- SiC in P3m1: GW (G₀W₀@PBEsol) theoretical direct band gap 3.806 eV [lab value: SiC (cubic, F-43m): smallest direct gap = 6.0 eV (300 K)]